crystal	symmetry	case	functional	remark	result	experiment
Cu3Au-type Pt3Sn	-	Ni replacing Sn, substitution level 1/8	DFT (LDA)	doubtful: it includes the strain energy of another functional's geometry	substitution energy 2.10 eV	-
Mg3Al2Si3O12	Ia-3d	-	SOGGA11-X	-	computed widest gap near the Fermi level 9.427 eV; computed gap between filled and empty levels 9.427 eV	band gap = 8.7 eV (pyrope, 300 K, normal-incidence specular reflectance)
ordered Cs0.5Rb0.5CuF3	I422	-	HSE03	-	bulk modulus 30 GPa	-
Mg4PdZn2	R-3m	-	DFT (PBEsol)	-	volume 18.2 Å³ per atom	-
TiNi2Al(110) slab	Fm-3m	8.2 Å thick film	SevenNet-l3i5 (machine-learned potential)	-	surface energy 1.57 J/m²	-
Cd2ZnTe3(010) slab	Cc	20.2 Å thick film	PET-OMat-S+D3(BJ) (machine-learned potential)	-	surface energy 0.40 J/m²	-
Hf2Sn2S5Se3	P3m1	Cl substituting for S (site 4 of 5), 1 in 15	r2SCAN+D3(BJ)	-	computed gap between filled and empty levels 0.000 eV	-
Pt3Ag2	-	(0001)-oriented slab, ~12 Å thick, outermost Pt replaced by Ru	PBEsol+DMFT	-	largest lasting moment of a d shell in the paramagnet 0.815 μB; largest instantaneous moment of a d shell 1.809 μB; mass enhancement of the quasiparticles 1.710	-